Within SevenNet-0 (machine-learned potential), tetragonal KGaF4 (potassium tetrafluorogallate) (space group I4/mcm) is found to have a ΔEf of -2.60 eV per atom.